interstitial H at the metastable form of the Σ5 (310)[001] symmetric tilt grain boundary in θ-CuAl2, lowest-energy site, one solute atom per 0.91 nm²; r2SCAN (remark: a lower structure may exist); shortest H-Al distance from the solute: 1.71 Å; Voronoi volume of the H solute: 13.9 Å³
2H-MoSe2 (space group P63/mmc), B on Mo's site; r2SCAN+rVV10 with HSE06 band edges (remark: a lower state may be missing; this method missed its lab check on levels); zero phonon line (electron capture at charge 0): 0.79 eV; relaxation energy (electron capture at charge 0): 0.04 eV; emission width at 300 K (electron capture at charge 0): 0.11 eV
theta-alumina, N_O-V_Al pair, lowest-energy structure taken separately for each charge; HSE06 (remark: the supercell may bias an open shell's anisotropy; not checked against measurements); change in formation energy at a hydrostatic volume change of -1.5% (charge 0): 42 meV; change in formation energy at a hydrostatic volume change of +1.5% (charge 0): -52 meV; change in formation energy at -2% biaxial strain in the (001) plane (charge 0): -212 meV; change in formation energy at +2% biaxial strain in the (001) plane (charge 0): 153 meV; change in formation energy at -1% strain under uniaxial stress along [100] (charge 0): -45 meV; change in formation energy at +1% strain under uniaxial stress along [100] (charge 0): 47 meV
the reaction SiH2I* → SiH2* + I* on Si-terminated NiSi2(111); rev-vdW-DF2 (remark: not checked against measurements); reaction energy (each species adsorbed separately): -0.14 eV
vacuum-separated ZrO2 (111) slab containing 5 cation planes and constructed from the non-centrosymmetric orthorhombic structure (space group Pca2_1), biaxially strained by -3%, positive and negative faces capped with OH⁻ and H⁺ respectively, 1 of each per 43 Å² cell, polar axis [001]; r2SCAN+rVV10 (remark: not checked against measurements); mean cation Bader charge in cation layer 1 (counted from the polarization's positive face): 2.65 e; mean cation Bader charge in cation layer 2 (counted from the polarization's positive face): 2.67 e; mean cation Bader charge in cation layer 3 (counted from the polarization's positive face): 2.68 e; mean cation Bader charge in cation layer 4 (counted from the polarization's positive face): 2.68 e; mean cation Bader charge in cation layer 5 (counted from the polarization's positive face): 2.65 e
zinc-blende GeSi, point defect Cu_i; r2SCAN; Bader charge of the Cu atom (defect charge +1): 0.22 e; Bader charge of the Cu atom (defect charge 0): 0.03 e
Al7BN8 (space group Cm), point defect W_Al, ordered compound, not a random alloy, Wyckoff site 4b, 4 × N at d_avg = 1.90 Å; r2SCAN (remark: this charge state isn't settled); Bader charge of the W atom (defect charge 0): 1.53 e; Bader charge of the W atom (defect charge -2): 0.53 e
InMo6S8 (space group R-3), r2SCAN structure; PBEsol + Boltzmann transport with a constant mean free path (remark: not checked against measurements); transverse orbital magnetoresistance Δρ/ρ (averaged over three axes, with field times mean free path at 100 T nm): 1.4 %; transverse orbital magnetoresistance Δρ/ρ (averaged over three axes, with field times mean free path at 1000 T nm): 45 %; longitudinal orbital magnetoresistance Δρ/ρ (averaged over three axes, with field times mean free path at 100 T nm): 0.86 %; longitudinal orbital magnetoresistance Δρ/ρ (averaged over three axes, with field times mean free path at 1000 T nm): 18 %
diamond cubic silicon (space group Fd-3m), point defect N_i, spin-polarized, total moment 0 μB at charge state +1 and 1 μB at charge state 0; HSE06 (remark: such barriers missed their lab check, and real ones can be far lower); classical capture barrier from the configuration-coordinate curves (hole capture at charge 0): 0.46 eV; Marcus capture barrier (hole capture at charge 0): 0.25 eV
polar Pca2₁ HfO2 containing Sc on 12.5% of cation sites together with compensating O-site vacancies on 3.12% of O sites, 0 GPa, one Hf28Sc4O62 quasirandom supercell, spatially uniform +P to −P switching, tetragonal pathway; r2SCAN (remark: not checked against measurements); switching barrier: 60.3 meV per formula unit; energy of the reversed state relative to the start, with the dopants left in place: 23.0 meV per formula unit; spontaneous polarization (half the charge switched along c): 42.2 μC/cm²
the gas-phase reaction Ir(Me-amd)(cod) + NH3 → Ir(NH2)(cod) + HMe-amd, Me-amd: N,N'-dimethylacetamidinato, cod: 1,5-cyclooctadiene; CCSD(T)//PBE0-D3(BJ) (remark: not checked against measurements; the saddle lies below the separated products; the reactants first form a complex; the barrier from the reactants' complex may be much higher); activation enthalpy at 298 K (one step, from separated reactants): -7.8 kJ/mol
one Sb atom on free-standing single-layer 1T-PtSe2 with one Pt atom removed, relaxed adsorption geometry, approach from above, periodic sheet of 47 atoms; HSE06+rVV10 on r2SCAN+rVV10 geometries; highest filled level relative to the vacuum (on the atom's side): -5.13 eV; lowest empty level relative to the vacuum (on the atom's side): -4.64 eV
LiRuGa2 (space group Fm-3m), (001) top surface, current along [110], single crystal with fully diffuse surfaces; r2SCAN + a Boltzmann size-effect model (remark: not checked against measurements; its bulk resistivity comes from a calculation that missed its lab check); square-wire resistivity at 295 K (5 nm wide): 39.7 μΩ cm; square-wire resistivity at 295 K (10 nm wide): 31.1 μΩ cm; square-wire resistivity at 295 K (20 nm wide): 27.0 μΩ cm
amorphous InGaZnO4 (a-InGaZnO4), O atom (bonded to 1 In, 1 Ga and 2 Zn at 1.85 to 2.22 Å), quenched structure 6, no defects; r2SCAN with semicore states (remark: such values missed their lab check; a learned potential made the glass); quadrupole coupling C_Q of ¹⁷O: 2.72 MHz
gas-phase dissociative ionization e⁻ + Rh(EtCp)(CO)2 → Rh(CO)2 + EtCp⁺ + 2 e⁻; r2SCAN-D4//ωB97X-D3(BJ) (remark: not checked against measurements; a ground state's spin is unsure); thermochemical threshold energy at 0 K: 11.46 eV
vdW heterobilayer (top layer ZrSe2, bottom layer GaSe, parallel orientation, AbbA CaB stacking), atomic planes listed from the bottom, A/B/C for anions, layers strained to share one in-plane unit cell; optB86b-vdW (remark: not checked against measurements); electrostatic potential step (vacuum above minus below): 12.9 mV; interlayer shear mode of rigid layers: 11.3 cm-1; interlayer breathing mode of rigid layers: 27.5 cm-1